{"compound": "Fe₂Y₅", "space_group": "No. 15", "method": "vdW-DF2", "remark": "doubtful: it includes the strain energy of another functional's geometry", "formation energy per atom [eV per atom]": -0.07}
{"compound": "CdCs₂MgP₂", "space_group": "No. 115", "method": "DFT (r2SCAN)", "a [angstrom]": 4.522, "unit-cell edge length c [angstrom]": 8.682}